Relaxed structures from a DFT study of the reaction O-GaEt2* + N2O → O-GaEt(OEt)* + N2 (oxidant's insertion; following O-H* + GaEt3 → O-GaEt2* + C2H6; the grafted Ga is bonded to one O and one OH of the surface) on α-cristobalite SiO2(101) with 4.9 single silanols per nm²

They can include metastable forms, forms that only their symmetry keeps from distorting, and reference structures, such as a clean host or a free molecule. Many lattices were held, and may come from another functional. Learned potentials proposed many of the starting structures, and made any amorphous part.

A slab (4 C, 1 Ga, 25 H, 65 O and 32 Si atoms), relaxed in r2SCAN+rVV10 with the first 40 atoms held:
127
Lattice="12.8567 0 0 -2.0524 12.6918 0 0 0 25" pbc="T T F"
H 7.08 2.814 6
H 3.353 5.987 6
H -0.375 9.16 6
H 8.755 12.333 6
H 1.73 0.184 6.474
H 10.859 3.357 6.474
H 7.132 6.53 6.474
H 3.405 9.703 6.474
O 5.86 1.102 7.332
O 2.133 4.275 7.332
O 11.262 7.448 7.332
O 7.535 10.621 7.332
Si 6.589 2.542 7.355
Si 2.862 5.715 7.355
Si -0.866 8.888 7.355
Si 8.264 12.061 7.355
Si 2.254 0.295 7.843
O 9.267 0.518 7.774
Si 11.383 3.467 7.843
O 5.539 3.691 7.774
Si 7.656 6.64 7.843
O 1.812 6.864 7.774
Si 3.929 9.813 7.843
O 10.941 10.037 7.774
O 0 2.816 7.898
O 9.129 5.989 7.898
O 5.402 9.162 7.898
O 1.675 12.335 7.898
Si 5.232 0.017 8.345
O 2.383 1.84 8.29
Si 1.505 3.19 8.345
O 11.512 5.013 8.29
Si 10.634 6.363 8.345
O 7.785 8.186 8.29
Si 6.907 9.536 8.345
O 4.058 11.358 8.29
O 7.806 2.577 8.414
O 4.078 5.75 8.414
O 0.351 8.923 8.414
O 9.481 12.096 8.414
Si 9.107 1.719 8.856
O 10.407 2.676 8.866
Si 5.379 4.894 8.854
O 6.682 5.85 8.864
Si 1.651 8.066 8.853
O 2.955 9.02 8.865
Si 10.78 11.236 8.854
O -0.775 12.193 8.865
O 5.22 0.663 9.825
O 1.523 3.83 9.824
O 10.651 7.004 9.824
O 6.952 10.183 9.818
O 1.458 7.483 10.347
O 10.571 10.65 10.344
O 8.925 1.147 10.363
O 5.195 4.344 10.361
O 0.054 2.175 11.243
O 9.19 5.339 11.239
O 5.455 8.522 11.199
Si 6.259 9.927 11.241
Si 4.536 0.438 11.271
Si 0.846 3.591 11.265
Si 9.973 6.759 11.261
O 1.701 11.716 11.258
O 5.234 11.14 11.549
O 3.565 1.671 11.631
O -0.175 4.808 11.578
O 8.947 7.964 11.59
Si 9.394 1.359 11.902
Si 5.645 4.565 11.902
Si 1.917 7.722 11.883
Si 11.059 10.857 11.878
O 3.392 7.113 12.145
O -0.335 10.231 12.108
O 10.863 0.766 12.181
O 7.114 3.953 12.17
O 2.045 9.285 12.242
O -1.683 12.426 12.239
O 9.472 2.922 12.292
O 5.775 6.134 12.286
O 5.744 0.448 12.364
Si 12.425 1.125 12.388
O 1.988 3.622 12.404
Si 8.666 4.317 12.391
O 11.128 6.784 12.395
Si 4.934 7.507 12.36
O 7.394 9.949 12.393
Si 1.2 10.665 12.41
Si -0.399 5.923 12.734
Si 8.724 9.087 12.74
Si 5.001 12.273 12.669
O 8.335 0.544 12.837
Si 3.319 2.781 12.801
O 4.581 3.804 12.842
O 0.866 6.928 12.828
O 9.991 10.085 12.827
O -0.161 1.792 13.849
O 8.915 5.014 13.846
O 5.172 8.265 13.798
O 1.434 11.31 13.842
O -0.749 5.193 14.149
H 6.074 8.187 14.146
H 4.96 10.53 14.108
O 4.644 11.451 14.081
H 0.756 1.749 14.167
O 2.989 2.123 14.228
H 9.83 4.979 14.164
O 8.363 8.36 14.155
H -0.329 4.342 14.326
H 8.727 7.479 14.303
H 6.619 2.353 14.517
H 3.672 1.548 14.688
Ga 2.725 11.5 15.108
O 4.783 0.61 15.392
C 6.26 2.516 15.537
H 5.429 3.225 15.493
H 3.24 9.156 15.767
H 7.069 2.97 16.117
H 6.682 0.53 16.244
C 5.822 1.211 16.168
C 3.09 10.062 16.366
H 5.209 10.458 16.745
H 2.171 9.897 16.94
H 5.454 1.385 17.189
C 4.277 10.302 17.298
H 4.127 11.182 17.929
H 4.438 9.448 17.963

A slab (4 C, 1 Ga, 25 H, 65 O and 32 Si atoms), relaxed in r2SCAN+rVV10 with the first 40 atoms held:
127
Lattice="12.8567 0 0 -2.0524 12.6918 0 0 0 25" pbc="T T F"
H 7.08 2.814 6
H 3.353 5.987 6
H -0.375 9.16 6
H 8.755 12.333 6
H 1.73 0.184 6.474
H 10.859 3.357 6.474
H 7.132 6.53 6.474
H 3.405 9.703 6.474
O 5.86 1.102 7.332
O 2.133 4.275 7.332
O 11.262 7.448 7.332
O 7.535 10.621 7.332
Si 6.589 2.542 7.355
Si 2.862 5.715 7.355
Si -0.866 8.888 7.355
Si 8.264 12.061 7.355
Si 2.254 0.295 7.843
O 9.267 0.518 7.774
Si 11.383 3.467 7.843
O 5.539 3.691 7.774
Si 7.656 6.64 7.843
O 1.812 6.864 7.774
Si 3.929 9.813 7.843
O 10.941 10.037 7.774
O 0 2.816 7.898
O 9.129 5.989 7.898
O 5.402 9.162 7.898
O 1.675 12.335 7.898
Si 5.232 0.017 8.345
O 2.383 1.84 8.29
Si 1.505 3.19 8.345
O 11.512 5.013 8.29
Si 10.634 6.363 8.345
O 7.785 8.186 8.29
Si 6.907 9.536 8.345
O 4.058 11.358 8.29
O 7.806 2.577 8.414
O 4.078 5.75 8.414
O 0.351 8.923 8.414
O 9.481 12.096 8.414
Si 9.107 1.719 8.855
O 10.407 2.677 8.867
Si 5.378 4.894 8.856
O 6.682 5.849 8.865
Si 1.651 8.065 8.853
O 2.955 9.02 8.865
Si 10.78 11.237 8.854
O -0.775 12.193 8.865
O 5.22 0.664 9.825
O 1.517 3.841 9.817
O 10.651 7.004 9.825
O 6.947 10.186 9.818
O 1.462 7.482 10.348
O 10.572 10.653 10.345
O 8.93 1.146 10.362
O 5.192 4.343 10.365
O 0.06 2.185 11.244
O 9.186 5.345 11.242
O 5.456 8.519 11.197
Si 6.255 9.927 11.24
Si 4.532 0.446 11.27
Si 0.841 3.607 11.258
Si 9.971 6.765 11.262
O 1.696 11.726 11.261
O 3.561 1.681 11.625
O -0.185 4.819 11.573
O 8.946 7.973 11.586
O 5.227 11.137 11.552
Si 9.399 1.362 11.901
Si 5.643 4.56 11.908
Si 1.915 7.728 11.885
Si 11.059 10.864 11.879
O -0.337 10.237 12.114
O 10.869 0.776 12.187
O 7.114 3.952 12.173
O 3.39 7.122 12.159
O 2.043 9.293 12.234
O -1.681 12.434 12.236
O 9.473 2.925 12.288
O 5.768 6.13 12.29
O 5.742 0.457 12.363
Si 12.432 1.135 12.391
O 1.995 3.658 12.382
Si 8.665 4.319 12.392
O 11.122 6.792 12.399
Si 4.935 7.508 12.363
O 7.391 9.955 12.391
Si 1.199 10.672 12.413
Si -0.404 5.931 12.733
Si 8.723 9.094 12.736
Si 4.999 12.279 12.663
O 8.338 0.542 12.832
Si 3.306 2.794 12.792
O 0.86 6.936 12.828
O 9.988 10.093 12.828
O 4.589 3.79 12.855
O -0.145 1.802 13.849
O 8.915 5.01 13.85
O 5.186 8.27 13.797
O 1.435 11.312 13.846
O -0.748 5.196 14.148
H 6.092 8.197 14.136
H 4.954 10.554 14.129
O 4.633 11.472 14.084
H 0.78 1.777 14.151
O 2.932 2.131 14.206
H 9.831 4.978 14.166
O 8.36 8.366 14.151
H -0.331 4.344 14.32
H 8.731 7.489 14.304
H 3.601 1.523 14.657
H 6.519 1.578 14.869
H 2.798 8.428 15.022
Ga 2.723 11.553 15.114
O 4.715 0.671 15.353
C 5.836 1.464 15.725
H 1.258 8.931 15.713
C 2.322 8.803 15.931
H 5.453 2.466 15.955
C 2.963 10.11 16.401
H 4.034 9.98 16.591
H 2.413 8.021 16.691
H 4.955 12.612 16.689
C 6.581 0.903 16.917
H 7.408 1.563 17.195
H 2.527 10.444 17.349
H 5.915 0.801 17.778

A slab (4 C, 1 Ga, 25 H, 65 O and 32 Si atoms), relaxed in r2SCAN+rVV10 with the first 40 atoms held:
127
Lattice="12.8567 0 0 -2.0524 12.6918 0 0 0 25" pbc="T T F"
H 7.08 2.814 6
H 3.353 5.987 6
H -0.375 9.16 6
H 8.755 12.333 6
H 1.73 0.184 6.474
H 10.859 3.357 6.474
H 7.132 6.53 6.474
H 3.405 9.703 6.474
O 5.86 1.102 7.332
O 2.133 4.275 7.332
O 11.262 7.448 7.332
O 7.535 10.621 7.332
Si 6.589 2.542 7.355
Si 2.862 5.715 7.355
Si -0.866 8.888 7.355
Si 8.264 12.061 7.355
Si 2.254 0.294 7.843
O 9.266 0.518 7.774
Si 11.383 3.467 7.843
O 5.539 3.691 7.774
Si 7.656 6.64 7.843
O 1.812 6.864 7.774
Si 3.929 9.813 7.843
O 10.942 10.037 7.774
O 0 2.816 7.898
O 9.129 5.989 7.898
O 5.402 9.162 7.898
O 1.675 12.335 7.898
Si 5.232 0.017 8.345
O 2.383 1.84 8.29
Si 1.505 3.19 8.345
O 11.512 5.013 8.29
Si 10.634 6.363 8.345
O 7.785 8.186 8.29
Si 6.907 9.536 8.345
O 4.058 11.358 8.29
O 7.806 2.577 8.414
O 4.078 5.75 8.414
O 0.351 8.923 8.414
O 9.48 12.096 8.414
Si 9.107 1.719 8.856
O 10.408 2.676 8.868
Si 5.379 4.894 8.855
O 6.682 5.849 8.865
Si 1.651 8.065 8.853
O 2.955 9.021 8.865
Si 10.78 11.237 8.853
O -0.776 12.194 8.866
O 5.222 0.669 9.823
O 1.519 3.835 9.821
O 10.65 7.001 9.826
O 6.945 10.189 9.817
O 1.465 7.482 10.348
O 10.572 10.648 10.343
O 8.93 1.145 10.362
O 5.194 4.34 10.362
O 5.457 8.522 11.198
Si 6.254 9.93 11.241
O 1.692 11.729 11.247
Si 4.532 0.448 11.267
O 0.048 2.192 11.252
Si 0.842 3.607 11.264
O 9.187 5.345 11.251
Si 9.972 6.764 11.265
O 3.562 1.681 11.63
O -0.174 4.827 11.577
O 8.949 7.974 11.588
O 5.225 11.137 11.56
Si 9.397 1.358 11.901
Si 5.646 4.561 11.903
Si 1.921 7.732 11.884
Si 11.061 10.863 11.875
O -0.334 10.237 12.112
O 10.866 0.769 12.188
O 7.114 3.95 12.174
O 3.394 7.124 12.163
O 2.05 9.299 12.227
O -1.678 12.434 12.223
O 9.474 2.921 12.287
O 5.775 6.132 12.28
O 5.737 0.453 12.363
Si 12.428 1.131 12.392
O 1.99 3.645 12.395
Si 8.665 4.314 12.397
O 11.124 6.794 12.402
Si 4.941 7.508 12.363
O 7.394 9.958 12.39
Si 1.202 10.676 12.4
Si -0.397 5.94 12.736
Si 8.725 9.098 12.736
Si 4.995 12.28 12.671
O 8.335 0.542 12.832
Si 3.312 2.793 12.798
O 0.864 6.948 12.831
O 9.992 10.095 12.827
O 4.585 3.802 12.85
O 5.195 8.26 13.8
O 1.442 11.324 13.83
O -0.149 1.781 13.857
O 8.915 4.999 13.858
H 6.105 8.19 14.132
H 4.972 10.567 14.147
O 4.633 11.478 14.094
H 0.775 1.756 14.158
O 2.96 2.136 14.22
H 9.831 4.964 14.173
O -0.74 5.211 14.154
O 8.36 8.374 14.152
H -0.294 4.377 14.346
H 8.747 7.506 14.319
H 3.634 1.548 14.683
H 7.134 1.808 14.901
H 2.797 8.425 15.013
H 5.874 3.034 15.109
Ga 2.71 11.537 15.114
O 4.721 0.642 15.399
C 6.481 2.291 15.633
H 1.272 8.912 15.745
C 2.341 8.79 15.936
C 5.596 1.278 16.33
H 7.112 2.813 16.358
C 2.985 10.099 16.4
H 4.059 9.97 16.57
H 2.456 8.004 16.688
H 6.212 0.528 16.847
H 4.983 1.773 17.095
H 2.563 10.426 17.357

A slab (4 C, 1 Ga, 25 H, 65 O and 32 Si atoms), relaxed in r2SCAN+rVV10 with the first 40 atoms held:
127
Lattice="12.8567 0 0 -2.0524 12.6918 0 0 0 25" pbc="T T F"
H 7.08 2.814 6
H 3.353 5.987 6
H -0.375 9.16 6
H 8.755 12.333 6
H 1.73 0.184 6.474
H 10.859 3.357 6.474
H 7.132 6.53 6.474
H 3.405 9.703 6.474
O 5.86 1.102 7.332
O 2.133 4.275 7.332
O 11.262 7.448 7.332
O 7.535 10.621 7.332
Si 6.589 2.542 7.355
Si 2.862 5.715 7.355
Si -0.866 8.888 7.355
Si 8.264 12.061 7.355
Si 2.254 0.294 7.843
O 9.266 0.518 7.774
Si 11.383 3.467 7.843
O 5.539 3.691 7.774
Si 7.656 6.64 7.843
O 1.812 6.864 7.774
Si 3.929 9.813 7.843
O 10.942 10.037 7.774
O 0 2.816 7.898
O 9.129 5.989 7.898
O 5.402 9.162 7.898
O 1.675 12.335 7.898
Si 5.232 0.017 8.345
O 2.383 1.84 8.29
Si 1.505 3.19 8.345
O 11.512 5.013 8.29
Si 10.634 6.363 8.345
O 7.785 8.186 8.29
Si 6.907 9.536 8.345
O 4.058 11.358 8.29
O 7.806 2.577 8.414
O 4.078 5.75 8.414
O 0.351 8.923 8.414
O 9.48 12.096 8.414
Si 9.107 1.719 8.856
O 10.408 2.676 8.867
Si 5.379 4.894 8.854
O 6.682 5.85 8.865
Si 1.651 8.066 8.853
O 2.955 9.02 8.865
Si 10.779 11.237 8.854
O -0.776 12.193 8.866
O 5.221 0.667 9.823
O 1.52 3.831 9.823
O 10.652 7.002 9.826
O 6.949 10.188 9.817
O 1.465 7.482 10.348
O 10.57 10.651 10.344
O 8.928 1.148 10.364
O 5.191 4.344 10.362
O 0.049 2.183 11.248
O 9.19 5.339 11.244
O 5.455 8.522 11.194
Si 6.255 9.929 11.239
O 1.689 11.726 11.247
Si 4.531 0.444 11.267
Si 0.841 3.599 11.264
Si 9.973 6.76 11.263
O 3.563 1.679 11.629
O -0.176 4.819 11.576
O 8.947 7.966 11.587
O 5.227 11.137 11.554
Si 9.392 1.36 11.905
Si 5.642 4.565 11.903
Si 1.917 7.731 11.885
Si 11.056 10.861 11.878
O -0.339 10.236 12.113
O 10.861 0.77 12.192
O 7.111 3.953 12.17
O 3.392 7.127 12.163
O 2.043 9.297 12.23
O -1.687 12.43 12.236
O 9.467 2.922 12.298
O 5.773 6.135 12.284
O 5.736 0.446 12.363
Si 12.423 1.13 12.393
O 1.986 3.635 12.399
Si 8.662 4.317 12.394
O 11.124 6.788 12.4
Si 4.939 7.512 12.361
O 7.392 9.953 12.389
Si 1.197 10.675 12.402
Si -0.399 5.931 12.735
Si 8.721 9.089 12.736
Si 4.994 12.274 12.671
O 8.33 0.542 12.835
Si 3.314 2.789 12.798
O 4.58 3.806 12.847
O 0.863 6.941 12.829
O 9.988 10.087 12.828
O 8.907 5.015 13.85
O 5.194 8.271 13.795
O 1.439 11.326 13.83
O -0.154 1.79 13.855
H 6.104 8.203 14.126
O 8.354 8.361 14.149
H 4.963 10.543 14.127
O 4.635 11.459 14.088
H 0.769 1.758 14.16
O 2.972 2.132 14.224
H 9.82 4.977 14.172
O -0.74 5.2 14.152
H -0.316 4.351 14.328
H 8.716 7.478 14.297
H 3.654 1.555 14.685
H 6.89 2.129 14.678
H 2.809 8.409 14.997
Ga 2.714 11.526 15.111
H 5.613 3.178 15.309
O 4.763 0.634 15.384
C 6.363 2.434 15.587
H 1.27 8.898 15.7
C 2.335 8.774 15.911
C 5.712 1.244 16.259
H 7.085 2.908 16.259
C 2.974 10.08 16.39
H 6.479 0.514 16.556
H 4.046 9.951 16.572
H 2.434 7.986 16.664
H 5.196 1.56 17.176
H 2.541 10.401 17.343
